First-principles data

formula	space group	functional	atomic volume [Å³/atom]
Fe$_{2}$GaLu	Pnma	DFT-PBE	16.4